Relaxed structures from a DFT study of Fe on B's site in free-standing monolayer h-BN

They can include metastable forms and reference structures, such as a clean host or a free molecule. Learned potentials proposed many of the starting structures, and made any amorphous part.

A slab (B80FeN81, net moment 5 μB), relaxed in HSE06:
162
Lattice="22.4557 0 0 -11.2278 19.4472 0 0 0 16" pbc="T T F"
N -2.496 10.083 7.042
N 0 10.083 7.032
N 2.496 10.083 7.039
B -3.743 10.804 7.049
B -1.248 10.803 7.023
B 1.248 10.803 7.022
B 3.743 10.804 7.046
N -3.743 12.244 7.044
N -1.248 12.244 7.007
N 1.248 12.244 7.006
N 3.743 12.244 7.041
B -2.496 12.965 7.027
B 0 12.965 7.005
B 2.496 12.965 7.025
N -2.496 14.406 7.041
N 0 14.406 7.012
N 2.496 14.406 7.039
B -1.248 15.126 7.033
B 1.248 15.126 7.032
B 9.981 0.001 7.114
B 12.475 0.001 7.115
N 9.979 1.441 7.132
N 12.476 1.441 7.133
B 11.228 2.161 7.13
N 11.228 3.602 7.133
B 9.98 4.322 7.14
B 12.476 4.322 7.14
N 9.98 5.762 7.13
N 12.476 5.762 7.13
B 8.732 6.482 7.133
B 11.228 6.482 7.125
B 13.723 6.482 7.134
N -3.744 7.924 7.114
N -1.248 7.923 7.117
N 1.248 7.923 7.116
N 3.744 7.923 7.112
N 6.238 7.922 7.114
N 8.733 7.923 7.121
N 11.228 7.923 7.125
N 13.723 7.923 7.122
N 16.218 7.922 7.116
B -4.991 8.643 7.097
B -2.496 8.643 7.087
B 0 8.643 7.085
B 2.496 8.643 7.085
B 4.991 8.643 7.095
B 7.486 8.643 7.112
B 9.98 8.644 7.13
B 12.475 8.644 7.13
B 14.97 8.643 7.114
N -4.991 10.083 7.071
N 4.991 10.083 7.068
N 7.486 10.084 7.113
N 14.969 10.084 7.115
B -6.238 10.803 7.097
B 6.238 10.803 7.095
N -6.238 12.243 7.115
N 6.238 12.243 7.113
B -4.991 12.964 7.09
B 4.991 12.964 7.089
N -4.99 14.405 7.122
N 4.99 14.405 7.122
B -3.743 15.126 7.094
B 3.743 15.126 7.094
N -3.742 16.566 7.128
N -1.248 16.567 7.056
N 1.248 16.567 7.055
N 3.742 16.566 7.129
B -2.495 17.287 7.101
B 0 17.287 7.064
B 2.495 17.287 7.102
N -2.494 18.728 7.13
N 0 18.728 7.089
N 2.494 18.728 7.131
B 7.489 0.001 7.2
B 14.967 0.001 7.203
N 7.483 1.441 7.219
N 14.972 1.442 7.221
B 8.731 2.161 7.169
B 13.725 2.161 7.17
N 8.732 3.602 7.166
N 13.724 3.602 7.166
B 7.484 4.321 7.194
B 14.972 4.321 7.195
N 4.99 5.76 7.208
N 7.485 5.761 7.159
N 14.971 5.761 7.16
N 17.466 5.76 7.21
B -3.745 6.485 7.189
B -1.249 6.485 7.217
B 1.249 6.485 7.216
B 3.745 6.485 7.188
B 6.237 6.481 7.157
B 16.219 6.481 7.158
N 9.981 10.085 7.154
N 12.475 10.085 7.154
B 8.734 10.806 7.154
B 11.228 10.806 7.186
B 13.722 10.806 7.155
N 8.735 12.246 7.206
N 13.721 12.246 7.206
B -7.484 12.962 7.188
B 7.484 12.962 7.188
B -6.236 15.123 7.22
B 6.236 15.123 7.222
B -4.987 17.286 7.224
B 4.987 17.286 7.227
B 6.235 2.161 7.301
B 16.22 2.161 7.303
N 6.237 3.601 7.267
N 16.218 3.601 7.269
B 4.989 4.319 7.297
B 17.467 4.319 7.298
N -2.499 5.769 7.255
N 0 5.768 7.287
N 2.499 5.769 7.254
N 11.228 12.245 7.26
B 9.982 12.967 7.293
B 12.474 12.967 7.293
N -7.481 14.399 7.255
N 7.481 14.399 7.257
N -6.232 16.563 7.291
N 6.232 16.563 7.295
N -4.982 18.727 7.262
N 4.982 18.727 7.266
B 5.007 0 7.409
B 17.448 0 7.411
N 4.991 1.442 7.428
N 17.465 1.442 7.43
N 3.744 3.601 7.425
N 18.711 3.602 7.426
B -2.504 4.337 7.405
B 2.504 4.336 7.404
N 9.981 14.404 7.424
N 12.475 14.404 7.423
B -8.724 15.111 7.404
B 8.724 15.111 7.406
B 0 4.339 7.472
B -7.47 17.278 7.475
B 7.47 17.278 7.477
B 3.74 2.159 7.557
B 18.716 2.16 7.557
N -1.261 3.635 7.555
N 1.261 3.634 7.555
B 11.228 15.128 7.554
N -8.711 16.538 7.556
N 8.711 16.538 7.557
N -7.45 18.722 7.558
N 7.45 18.722 7.558
N 2.505 1.446 7.828
N 19.952 1.446 7.825
N 11.228 16.555 7.825
B -1.264 2.23 7.883
B 1.264 2.229 7.884
B -9.929 17.237 7.886
B 9.93 17.238 7.882
B -8.665 19.427 7.888
B 8.666 19.428 7.882
N 9.786 18.614 8.246
N 0 1.669 8.253
N -9.781 18.612 8.259
Fe 0 0 8.995

A slab (B80FeN81, net moment 3 μB), relaxed in HSE06:
162
Lattice="22.4557 0 0 -11.2278 19.4472 0 0 0 16" pbc="T T F"
N -3.744 7.926 7.127
N -1.248 7.929 7.122
N 1.249 7.929 7.132
N 16.219 7.919 7.144
B -4.991 8.643 7.117
B -2.496 8.646 7.102
B 0 8.648 7.104
B 2.497 8.646 7.119
B 4.991 8.643 7.143
B 14.971 8.639 7.141
N -4.99 10.083 7.095
N -2.495 10.087 7.074
N 0.001 10.088 7.073
N 2.496 10.087 7.09
N 4.991 10.083 7.121
N 14.971 10.08 7.13
B -6.238 10.801 7.119
B -3.743 10.806 7.086
B -1.248 10.808 7.073
B 1.249 10.808 7.082
B 3.744 10.806 7.108
B 6.238 10.801 7.144
N -6.236 12.241 7.144
N -3.743 12.247 7.103
N -1.247 12.248 7.085
N 1.249 12.249 7.094
N 3.744 12.247 7.124
B -4.99 12.965 7.145
B -2.495 12.968 7.11
B 0.001 12.969 7.104
B 2.496 12.968 7.125
N 0.001 14.409 7.141
N 7.483 5.758 7.246
N 9.979 5.758 7.224
N 12.476 5.758 7.217
N 14.972 5.758 7.226
N 17.467 5.759 7.246
B -3.745 6.487 7.205
B -1.249 6.491 7.216
B 1.249 6.491 7.225
B 3.744 6.486 7.227
B 6.235 6.478 7.225
B 8.731 6.477 7.213
B 11.227 6.477 7.202
B 13.724 6.477 7.198
B 16.22 6.478 7.201
N 3.744 7.925 7.15
N 6.237 7.919 7.169
N 8.732 7.918 7.177
N 11.228 7.917 7.174
N 13.723 7.918 7.161
B 7.484 8.638 7.163
B 9.98 8.637 7.171
B 12.475 8.637 7.162
N 7.485 10.08 7.153
N 9.98 10.078 7.173
N 12.475 10.078 7.163
B 8.733 10.799 7.178
B 11.228 10.797 7.189
B 13.723 10.799 7.161
N 6.237 12.242 7.169
N 8.733 12.239 7.219
N 11.228 12.237 7.244
N 13.723 12.239 7.202
B 4.991 12.966 7.168
B 7.484 12.958 7.226
B 14.972 12.957 7.204
N -4.99 14.406 7.199
N -2.496 14.408 7.152
N 2.497 14.409 7.165
N 4.992 14.406 7.22
B -3.743 15.127 7.203
B -1.248 15.128 7.168
B 1.249 15.129 7.173
B 3.744 15.128 7.218
N -1.248 16.568 7.214
N 1.249 16.569 7.219
B 0 17.288 7.233
B 9.979 0 7.287
B 12.477 0 7.287
N 9.978 1.44 7.298
N 12.477 1.44 7.296
B 8.728 2.159 7.32
B 11.227 2.159 7.286
B 13.727 2.159 7.313
N 8.73 3.599 7.297
N 11.227 3.599 7.268
N 13.725 3.599 7.286
B 7.481 4.318 7.304
B 9.978 4.318 7.261
B 12.476 4.318 7.255
B 14.974 4.319 7.287
N -2.499 5.774 7.258
N 0 5.778 7.286
N 2.498 5.773 7.275
N 4.988 5.759 7.27
B 9.981 12.957 7.283
B 12.475 12.956 7.274
N -7.48 14.394 7.281
N 7.482 14.396 7.301
B -6.237 15.123 7.283
B 6.238 15.124 7.302
N -3.744 16.567 7.262
N 3.745 16.568 7.273
B -4.991 17.286 7.346
B -2.496 17.288 7.257
B 2.497 17.288 7.263
N -2.497 18.728 7.297
N 0 18.728 7.267
N 2.498 18.728 7.299
B 7.482 0 7.356
B 14.974 0 7.355
N 7.478 1.44 7.369
N 14.977 1.441 7.362
B 6.227 2.16 7.426
B 16.227 2.161 7.415
N 6.233 3.599 7.375
N 16.222 3.6 7.357
B -2.502 4.344 7.425
B 2.5 4.342 7.44
B 4.984 4.318 7.376
B 17.47 4.32 7.356
N 9.98 14.392 7.401
N 12.477 14.392 7.393
B 8.727 15.105 7.419
B 13.731 15.102 7.405
N -6.237 16.563 7.376
N 6.239 16.564 7.39
B 4.992 17.287 7.357
N -4.993 18.727 7.402
N 4.993 18.728 7.406
B 4.991 0 7.525
B 17.465 0.001 7.524
N 4.979 1.441 7.54
N 17.475 1.443 7.531
N 3.738 3.602 7.494
N 18.716 3.604 7.476
B -0.001 4.353 7.489
B 11.229 15.108 7.51
B -7.479 17.277 7.531
B 7.482 17.279 7.54
B 3.726 2.161 7.639
B 18.727 2.164 7.626
N 1.257 3.648 7.585
N -1.26 3.651 7.577
N -8.715 16.53 7.562
N 8.719 16.534 7.573
N -7.475 18.722 7.637
N 7.477 18.724 7.639
N 11.23 16.531 7.754
B 9.954 17.224 7.831
B 12.509 17.218 7.833
N 2.481 1.452 7.89
N 19.971 1.457 7.88
B -8.705 19.436 7.911
B 8.706 19.443 7.904
B -1.253 2.262 7.958
B 1.247 2.257 7.964
N -9.844 18.594 8.192
N 9.851 18.605 8.178
N -0.006 1.731 8.391
Fe -11.225 19.443 8.927

A slab (B80FeN81, charge +2, net moment 1 μB), relaxed in HSE06:
162
Lattice="22.4557 0 0 -11.2278 19.4472 0 0 0 16" pbc="T T F"
B 12.473 0.001 7.247
N 12.476 1.441 7.245
B 11.23 2.162 7.24
N 11.229 3.602 7.234
B 9.983 4.321 7.241
B 12.474 4.322 7.236
N 9.982 5.763 7.233
N 12.476 5.762 7.229
B 8.733 6.484 7.243
B 11.23 6.484 7.227
B 13.723 6.481 7.236
N 8.734 7.923 7.238
N 11.229 7.923 7.231
N 13.723 7.923 7.234
N 16.218 7.922 7.249
B 7.488 8.644 7.245
B 9.981 8.641 7.24
B 12.474 8.643 7.238
B 14.972 8.644 7.241
N -4.991 10.083 7.242
N -2.496 10.083 7.24
N -0.001 10.082 7.242
N 2.495 10.083 7.242
N 4.99 10.083 7.244
N 14.97 10.083 7.249
B -3.742 10.804 7.238
B -1.248 10.802 7.233
B 1.245 10.804 7.233
B 3.744 10.804 7.238
N -3.744 12.244 7.239
N -1.249 12.244 7.221
N 1.247 12.244 7.22
N 3.742 12.244 7.238
B -2.498 12.965 7.231
B 0 12.965 7.218
B 2.494 12.962 7.229
N -2.497 14.405 7.239
N -0.001 14.405 7.218
N 2.494 14.404 7.236
B -1.248 15.124 7.229
B 1.245 15.125 7.227
N -1.248 16.566 7.237
N 1.247 16.566 7.234
B 0.001 17.287 7.233
N 0 18.727 7.237
B 7.493 0.003 7.325
B 9.983 -0.001 7.252
B 14.966 0.001 7.317
N 7.488 1.442 7.325
N 9.982 1.441 7.251
N 14.97 1.44 7.312
B 8.735 2.163 7.278
B 13.722 2.16 7.268
N 8.735 3.602 7.267
N 13.723 3.601 7.257
N 16.217 3.601 7.336
B 7.491 4.325 7.294
B 14.97 4.323 7.279
N 4.994 5.764 7.331
N 7.487 5.763 7.27
N 14.971 5.761 7.258
N 17.465 5.761 7.314
B -3.746 6.486 7.318
B 3.749 6.489 7.332
B 6.242 6.483 7.283
B 16.216 6.483 7.27
N -3.743 7.922 7.274
N -1.248 7.922 7.298
N 1.248 7.923 7.302
N 3.744 7.924 7.282
N 6.239 7.924 7.257
B -4.991 8.642 7.252
B -2.497 8.644 7.268
B 0 8.645 7.28
B 2.496 8.642 7.273
B 4.991 8.645 7.258
N 7.486 10.084 7.252
N 9.981 10.083 7.262
N 12.475 10.083 7.261
B 6.238 10.801 7.254
B 8.731 10.802 7.274
B 11.229 10.802 7.284
B 13.723 10.801 7.271
B 16.216 10.803 7.252
N -6.239 12.244 7.272
N 6.236 12.242 7.275
N 8.732 12.243 7.32
N 11.227 12.243 7.341
N 13.722 12.243 7.315
B -7.484 12.96 7.317
B -4.99 12.962 7.265
B 4.987 12.963 7.267
B 7.484 12.959 7.323
N -4.991 14.405 7.293
N 4.988 14.404 7.295
B -3.742 15.126 7.274
B 3.742 15.125 7.273
N -3.743 16.567 7.295
N 3.741 16.565 7.293
B -2.495 17.287 7.266
B 2.493 17.285 7.262
N -2.493 18.727 7.275
N 2.493 18.726 7.269
B 6.248 2.165 7.384
B 16.212 2.163 7.368
N 6.243 3.604 7.355
B 4.999 4.328 7.387
B 17.46 4.322 7.366
N -2.497 5.764 7.377
N 0 5.764 7.422
N 2.5 5.768 7.392
B -1.25 6.485 7.364
B 1.25 6.488 7.371
B 9.979 12.957 7.375
B 12.473 12.959 7.369
N -7.485 14.402 7.373
N 7.481 14.4 7.385
B -6.237 15.122 7.357
B 6.232 15.119 7.367
N -6.236 16.565 7.411
N 6.231 16.562 7.424
B -4.984 17.286 7.362
B 4.982 17.284 7.364
N -4.983 18.728 7.383
N 4.984 18.726 7.38
B 5.013 0.006 7.482
B 17.446 0.001 7.481
N 4.997 1.444 7.481
N 17.461 1.441 7.468
B 18.699 2.166 7.547
N 3.75 3.606 7.486
N 18.71 3.6 7.462
B 0.001 4.34 7.545
B 2.512 4.339 7.491
B 19.947 4.334 7.471
N 9.978 14.4 7.475
N 12.473 14.402 7.464
B 8.723 15.106 7.487
B 13.727 15.107 7.468
B -7.47 17.278 7.534
B 3.763 2.173 7.565
N -1.254 3.616 7.588
N 1.258 3.623 7.607
B 11.225 15.109 7.551
N 8.716 16.548 7.613
N -8.723 16.552 7.581
B 7.466 17.275 7.557
N -7.463 18.726 7.595
N 7.463 18.721 7.609
N 2.509 1.449 7.746
N 19.951 1.442 7.733
N 11.224 16.556 7.736
B 2.561 0.011 7.789
B 19.902 0 7.812
B 1.29 2.214 7.799
B 21.167 2.204 7.778
B 9.95 17.233 7.817
B 12.492 17.228 7.773
N 0.002 1.584 8.073
N 9.84 18.645 8.143
N -9.856 18.657 8.061
Fe 0.033 0.016 8.782

A slab (B80FeN81, charge -1, net moment 4 μB), relaxed in r2SCAN+rVV10:
162
Lattice="22.4948 0 0 -11.2474 19.4811 0 0 0 16" pbc="T T F"
B -1.25 10.821 6.943
B 1.25 10.821 6.942
N -1.25 12.266 6.921
N 1.25 12.266 6.92
B -2.501 12.988 6.943
B 0 12.987 6.917
B 2.501 12.988 6.941
N 0 14.431 6.921
B -1.251 15.153 6.943
B 1.251 15.153 6.943
B 9.996 0 7.043
B 12.499 0 7.045
N -1.25 7.936 7.049
N 1.25 7.936 7.046
B -4.998 8.657 7.046
B -2.499 8.655 7.022
B 0 8.655 7.012
B 2.499 8.655 7.017
B 4.998 8.657 7.038
N -4.999 10.101 7.011
N -2.5 10.1 6.968
N 0 10.1 6.952
N 2.5 10.1 6.964
N 4.999 10.101 7.004
B -6.249 10.824 7.043
B -3.75 10.822 6.979
B 3.75 10.822 6.974
B 6.249 10.824 7.037
N -3.75 12.266 6.967
N 3.75 12.266 6.963
B -5.001 12.989 7.019
B 5.001 12.989 7.016
N -4.999 14.43 7.046
N -2.5 14.431 6.952
N 2.5 14.431 6.951
N 4.999 14.43 7.044
B -3.752 15.153 7.011
B 3.752 15.154 7.011
N -3.749 16.595 7.045
N -1.25 16.596 6.966
N 1.25 16.596 6.967
N 3.749 16.595 7.047
B -2.502 17.317 7.019
B 0 17.317 6.978
B 2.502 17.317 7.021
N 0 18.76 7.01
B 7.496 -0.001 7.141
B 14.999 -0.001 7.146
N 9.996 1.443 7.071
N 12.499 1.443 7.074
B 8.742 2.162 7.12
B 11.248 2.163 7.074
B 13.753 2.162 7.125
N 8.746 3.607 7.123
N 11.248 3.607 7.085
N 13.749 3.607 7.129
B 9.996 4.327 7.096
B 12.499 4.327 7.099
N 7.497 5.771 7.121
N 9.997 5.772 7.089
N 12.498 5.772 7.093
N 14.998 5.771 7.13
B -3.747 6.492 7.147
B 3.747 6.492 7.14
B 6.244 6.489 7.117
B 8.745 6.492 7.093
B 11.247 6.494 7.087
B 13.75 6.492 7.1
B 16.251 6.489 7.126
N -3.75 7.937 7.059
N 3.75 7.937 7.052
N 6.248 7.935 7.065
N 8.748 7.937 7.079
N 11.247 7.937 7.089
N 13.747 7.937 7.086
N 16.247 7.935 7.074
B 7.497 8.659 7.067
B 9.997 8.661 7.093
B 12.498 8.661 7.096
B 14.998 8.659 7.074
N 7.499 10.103 7.065
N 9.998 10.103 7.12
N 12.497 10.103 7.123
N 14.996 10.103 7.071
B 8.749 10.829 7.116
B 13.746 10.829 7.12
N -6.249 12.265 7.055
N 6.249 12.265 7.051
B -7.499 12.99 7.141
B 7.499 12.99 7.138
N -2.499 18.76 7.055
N 2.499 18.76 7.058
N 7.494 1.443 7.173
N 15.001 1.443 7.179
N 6.247 3.606 7.243
B 7.492 4.325 7.16
B 15.003 4.325 7.168
N -2.502 5.778 7.21
N 0 5.778 7.231
N 2.502 5.778 7.205
N 4.997 5.768 7.171
N 17.498 5.769 7.18
B -1.249 6.491 7.16
B 1.249 6.491 7.158
B 11.247 10.83 7.16
N 8.75 12.27 7.17
N 11.247 12.268 7.242
N 13.745 12.269 7.173
N -7.495 14.425 7.204
N 7.495 14.425 7.202
B -6.25 15.154 7.156
B 6.25 15.154 7.155
N -6.244 16.592 7.226
N 6.244 16.592 7.227
B -5.001 17.317 7.155
B 5.001 17.317 7.158
N -4.992 18.759 7.204
N 4.993 18.759 7.208
B 6.237 2.16 7.276
B 16.258 2.16 7.283
N 16.248 3.606 7.252
B 4.989 4.321 7.275
B 17.506 4.321 7.284
B 10 13 7.274
B 12.495 13 7.275
N 4.997 1.443 7.416
N 17.498 1.443 7.421
N 3.749 3.606 7.417
N 18.747 3.606 7.423
B -2.5 4.337 7.385
B 0 4.338 7.444
B 2.5 4.337 7.381
N 9.999 14.432 7.414
N 12.496 14.432 7.415
B -8.742 15.148 7.378
B 8.742 15.148 7.377
B -7.49 17.312 7.438
B 7.491 17.312 7.44
B -6.242 19.478 7.378
B 6.242 19.478 7.382
N -1.263 3.642 7.541
N 1.263 3.642 7.539
N -8.725 16.566 7.534
N 8.725 16.566 7.534
N -7.462 18.754 7.534
N 7.462 18.754 7.537
B 3.731 2.154 7.57
B 18.764 2.154 7.575
B 11.248 15.173 7.568
N 2.509 1.448 7.876
N 19.987 1.448 7.879
B 1.248 2.235 7.949
N 11.248 16.584 7.873
B -9.935 17.283 7.945
B 9.936 17.283 7.946
B -8.688 19.443 7.946
B 8.689 19.443 7.949
B -1.247 2.234 7.951
N 0.001 1.717 8.363
N -9.759 18.622 8.36
N 9.76 18.621 8.362
Fe 0.001 -0.002 9.083

A slab (B80FeN81, charge -1, net moment 4 μB), relaxed in HSE06:
162
Lattice="22.4557 0 0 -11.2278 19.4472 0 0 0 16" pbc="T T F"
N -2.496 10.083 6.95
N 0 10.083 6.932
B -1.248 10.802 6.923
B 1.248 10.802 6.924
N -3.744 12.245 6.95
N -1.248 12.244 6.901
N 1.248 12.244 6.901
B -2.497 12.965 6.923
B 0 12.965 6.897
B 2.497 12.965 6.924
N -2.496 14.406 6.931
N 0 14.406 6.901
N 2.496 14.406 6.932
B -1.249 15.127 6.923
B 1.249 15.127 6.924
B 9.979 0 7.041
B 12.477 0 7.041
N -3.743 7.923 7.046
N -1.248 7.922 7.026
N 1.248 7.922 7.026
N 3.743 7.923 7.047
B -4.989 8.642 7.04
B -2.494 8.64 7.003
B 0 8.639 6.991
B 2.495 8.64 7.004
B 4.989 8.642 7.042
N -4.991 10.083 7.004
N 2.496 10.083 6.951
N 4.991 10.083 7.005
B -6.238 10.805 7.04
B -3.743 10.804 6.964
B 3.744 10.804 6.965
B 6.238 10.805 7.041
N -6.238 12.244 7.045
N 3.744 12.245 6.95
N 6.238 12.244 7.046
B -4.992 12.967 7.003
B 4.993 12.967 7.004
N -4.991 14.406 7.025
N 4.991 14.406 7.026
B -3.746 15.128 6.99
B 3.746 15.128 6.991
N -3.743 16.567 7.026
N -1.248 16.567 6.95
N 1.248 16.567 6.95
N 3.743 16.567 7.026
B -2.498 17.288 7.004
B 0 17.287 6.965
B 2.498 17.287 7.004
N -2.495 18.728 7.047
N 0 18.728 7.005
N 2.495 18.728 7.047
B 7.483 -0.001 7.133
B 14.973 -0.001 7.133
N 9.979 1.441 7.08
N 12.477 1.441 7.08
B 8.726 2.159 7.131
B 11.228 2.159 7.088
B 13.729 2.159 7.131
N 8.731 3.601 7.145
N 11.228 3.601 7.111
N 13.725 3.601 7.144
B 9.978 4.32 7.124
B 12.478 4.32 7.124
N 7.484 5.761 7.145
N 9.98 5.762 7.124
N 12.476 5.762 7.124
N 14.972 5.761 7.144
B -3.741 6.48 7.133
B -1.247 6.479 7.137
B 1.247 6.479 7.137
B 3.741 6.48 7.134
B 6.233 6.478 7.131
B 8.73 6.481 7.124
B 11.228 6.482 7.122
B 13.726 6.481 7.124
B 16.223 6.478 7.13
N 6.237 7.921 7.08
N 8.732 7.923 7.11
N 11.228 7.924 7.124
N 13.723 7.923 7.11
N 16.219 7.921 7.079
B 7.484 8.644 7.088
B 9.98 8.646 7.124
B 12.476 8.646 7.123
B 14.972 8.644 7.087
N 7.486 10.085 7.08
N 9.981 10.086 7.144
N 12.475 10.086 7.143
N 14.97 10.085 7.079
B 8.734 10.811 7.13
B 13.722 10.811 7.13
B -7.486 12.968 7.132
B 7.486 12.967 7.133
B -6.24 15.128 7.135
B 6.24 15.128 7.136
B -4.993 17.287 7.136
B 4.993 17.287 7.136
N 7.481 1.44 7.174
N 14.975 1.44 7.174
B 7.479 4.318 7.178
B 14.977 4.318 7.178
N -2.498 5.767 7.188
N 0 5.767 7.206
N 2.498 5.767 7.189
N 4.988 5.758 7.175
N 17.468 5.758 7.174
B 11.228 10.811 7.177
N 8.735 12.249 7.173
N 11.228 12.247 7.249
N 13.721 12.249 7.173
N -7.482 14.401 7.187
N 7.482 14.401 7.188
N -6.233 16.564 7.205
N 6.234 16.564 7.205
N -4.984 18.727 7.188
N 4.985 18.727 7.188
B 6.225 2.156 7.276
B 16.231 2.156 7.276
N 6.235 3.6 7.251
N 16.22 3.6 7.25
B 4.98 4.313 7.277
B 17.476 4.313 7.276
B 9.983 12.978 7.275
B 12.473 12.978 7.275
N 4.987 1.44 7.409
N 17.469 1.44 7.409
N 3.741 3.599 7.41
N 18.715 3.599 7.409
B -2.495 4.329 7.365
B 0 4.33 7.421
B 2.495 4.329 7.366
N 9.982 14.408 7.408
N 12.474 14.408 7.408
B -8.727 15.122 7.364
B 8.727 15.122 7.364
B -7.478 17.282 7.42
B 7.478 17.282 7.42
B -6.232 19.444 7.365
B 6.232 19.444 7.365
N -1.26 3.635 7.52
N 1.26 3.635 7.52
N -8.71 16.538 7.518
N 8.71 16.538 7.518
N -7.449 18.721 7.518
N 7.449 18.721 7.519
B 3.722 2.149 7.565
B 18.734 2.149 7.565
B 11.228 15.149 7.563
N 2.503 1.445 7.873
N 19.953 1.445 7.874
B -1.243 2.234 7.944
B 1.243 2.234 7.943
N 11.228 16.557 7.872
B -9.915 17.254 7.941
B 9.915 17.254 7.942
B -8.672 19.407 7.942
B 8.672 19.407 7.943
N 0 1.728 8.372
N -9.732 18.583 8.37
N 9.732 18.583 8.37
Fe 0 0 9.103

A slab (B80FeN81, charge -2, net moment 5 μB), relaxed in r2SCAN+rVV10:
162
Lattice="22.4948 0 0 -11.2474 19.4811 0 0 0 16" pbc="T T F"
B -1.25 10.821 6.943
B 1.25 10.821 6.944
N -1.25 12.266 6.921
N 1.25 12.266 6.921
B -2.501 12.988 6.943
B 0 12.987 6.917
B 2.501 12.988 6.943
N 0 14.431 6.921
B -1.251 15.153 6.943
B 1.251 15.153 6.943
N -1.25 7.936 7.047
N 1.25 7.936 7.047
B -2.499 8.656 7.023
B 0 8.655 7.012
B 2.499 8.656 7.023
N -5 10.101 7.02
N -2.5 10.1 6.969
N 0 10.1 6.952
N 2.5 10.1 6.97
N 4.999 10.101 7.021
B -3.75 10.822 6.983
B 3.75 10.822 6.983
N -3.75 12.266 6.969
N 3.75 12.266 6.969
B -5.001 12.989 7.022
B 5.001 12.989 7.023
N -4.999 14.431 7.046
N -2.5 14.431 6.951
N 2.5 14.431 6.952
N 4.999 14.431 7.047
B -3.752 15.154 7.011
B 3.752 15.154 7.011
N -3.75 16.595 7.046
N -1.25 16.596 6.969
N 1.25 16.596 6.969
N 3.75 16.595 7.046
B -2.502 17.317 7.022
B 0 17.317 6.982
B 2.502 17.317 7.022
N 0 18.76 7.02
B 7.496 -0.001 7.149
B 9.996 0 7.055
B 12.498 0 7.055
B 14.999 -0.001 7.149
N 9.996 1.443 7.091
N 12.499 1.443 7.09
B 8.742 2.163 7.141
B 11.247 2.163 7.097
B 13.753 2.163 7.14
N 11.247 3.607 7.117
B 9.996 4.328 7.13
B 12.499 4.328 7.13
N 9.997 5.772 7.129
N 12.498 5.772 7.129
B -3.748 6.492 7.149
B 6.244 6.49 7.142
B 8.746 6.493 7.13
B 11.247 6.494 7.126
B 13.749 6.493 7.13
B 16.251 6.49 7.141
N -3.75 7.937 7.063
N 3.75 7.937 7.064
N 6.248 7.935 7.092
N 8.748 7.937 7.117
N 11.247 7.937 7.129
N 13.747 7.937 7.117
N 16.247 7.935 7.091
B -4.998 8.657 7.055
B 4.998 8.657 7.056
B 7.497 8.659 7.098
B 9.997 8.661 7.13
B 12.497 8.661 7.13
B 14.997 8.659 7.097
N 7.499 10.103 7.091
N 14.996 10.103 7.091
B -6.249 10.824 7.055
B 6.249 10.824 7.056
B 8.749 10.829 7.141
B 13.746 10.829 7.141
N -6.249 12.265 7.063
N 6.249 12.265 7.063
B -7.499 12.989 7.149
B 7.499 12.989 7.15
N -2.499 18.76 7.063
N 2.499 18.76 7.062
N 7.494 1.443 7.187
N 15.001 1.443 7.186
N 8.746 3.607 7.152
N 13.749 3.607 7.151
B 7.493 4.326 7.186
B 15.002 4.326 7.185
N -2.502 5.777 7.207
N 0 5.777 7.227
N 2.502 5.777 7.208
N 4.997 5.769 7.187
N 7.497 5.771 7.152
N 14.998 5.771 7.151
N 17.498 5.769 7.186
B -1.249 6.491 7.157
B 1.249 6.491 7.158
B 3.748 6.492 7.15
N 9.998 10.103 7.152
N 12.497 10.103 7.152
B 11.247 10.829 7.186
N 8.75 12.269 7.187
N 13.745 12.269 7.187
N -7.495 14.425 7.207
N 7.495 14.425 7.207
B -6.25 15.154 7.157
B 6.25 15.154 7.157
N -6.244 16.592 7.227
N 6.244 16.592 7.227
B -5.001 17.317 7.157
B 5.001 17.317 7.157
N -4.993 18.759 7.207
N 4.993 18.759 7.207
B 6.237 2.161 7.288
B 16.258 2.161 7.287
N 6.247 3.606 7.261
N 16.248 3.606 7.26
B 4.99 4.321 7.289
B 17.505 4.321 7.288
N 11.247 12.268 7.26
B 10 12.999 7.288
B 12.495 12.999 7.288
N 4.997 1.443 7.422
N 17.498 1.443 7.421
N 3.748 3.606 7.423
N 18.747 3.606 7.422
B -2.5 4.337 7.382
B 0 4.338 7.441
B 2.5 4.337 7.383
N 9.999 14.432 7.422
N 12.496 14.432 7.422
B -8.742 15.147 7.382
B 8.742 15.147 7.382
B -7.49 17.312 7.44
B 7.49 17.312 7.44
B -6.241 19.478 7.382
B 6.241 19.478 7.382
N -1.263 3.642 7.537
N 1.263 3.642 7.538
N -8.725 16.567 7.537
N 8.725 16.567 7.537
N -7.462 18.754 7.537
N 7.462 18.754 7.537
B 3.731 2.154 7.575
B 18.764 2.154 7.574
B 11.247 15.173 7.575
N 2.508 1.448 7.879
N 19.986 1.448 7.878
B -1.248 2.235 7.949
B 1.247 2.235 7.95
N 11.247 16.585 7.878
B -9.936 17.283 7.949
B 9.935 17.283 7.95
B -8.688 19.444 7.949
B 8.688 19.444 7.949
N 0 1.718 8.364
N -9.759 18.622 8.364
N 9.759 18.622 8.364
Fe 0 0 9.083
